First-principles data

- ordinary Si-Si bond with an additional hydrogen atom close to the interface between SiO2 and fully relaxed Si0.5Ge0.5(001), 0.7 Å into the Si0.5Ge0.5 from interface 2: HSE06 (remark: one site in one model; shallow levels aren't counted; the passivant doesn't stay bonded at the defect) stable charge with the Fermi level at the VBM of Si0.5Ge0.5 1 e, stable charge with the Fermi level at the CBM of Si0.5Ge0.5 -1 e